DFT results

At the DFT-r2SCAN level, BaWO3 [Pm-3m, cubic] (remark: without LO-TO splitting) shows a highest zone-center phonon frequency of 566 cm-1.
According to DFT-PBEsol, ScTiCo2 [I4/mmm, tetragonal] has a density of states within about 0.4 eV of the Fermi level of 0.768 states/eV per atom, a spin polarisation near the Fermi level of 14.85 % and a largest spin moment on one atom of 0.652 μB.
According to r2SCAN+SOC, Ti2Mo [Fmmm, orthorhombic] has a density of states within about 0.2 eV of the Fermi level of 1.308 states/eV per atom and a mean Fermi velocity of 2.714 10⁵ m/s.
According to PET-OMat-S (machine-learned potential), BaSrCo2Ga2Sn4 [Amm2, orthorhombic] has a formation energy of -0.35 eV/atom.
According to rVV10, GeAs2S4 [R-3m, rhombohedral] has a volume of 21.1 Å³/atom.
At the DFT-HSE06 level, Hg2SeTe [R3m, rhombohedral] (+4.5% biaxial strain in the (11-20) plane) shows a volume of 34.1 Å³/atom.
At the rev-vdW-DF2 level, TiWCoPt [Pmmm, orthorhombic] shows a volume of 14.0 Å³/atom.
At the DFT-PBEsol level, Zn3CdSSe2Te [Pm, monoclinic] shows a mean electron effective mass of 0.08 m_e.
According to DFT-PBEsol, Rb2GeCl2Br4 [C2/m] has a formation energy of -1.32 eV/atom.
At the DFT-PBEsol level, In2SbP [Cm, monoclinic] shows a bulk modulus of 52 GPa.
According to Stillinger-Weber (force field), Cd2HgSe2Te [P3m1] has a lowest optical phonon at the zone centre (negative if imaginary) of 42.47 cm⁻¹.
At the PET-OMat-S (machine-learned potential) level, Al2CS [P-4m2] (+2.25% shear strain between [001] and [110]) shows an energy relative to the unstrained cell of 1.935 meV/atom and a shear stress of 1.745 GPa.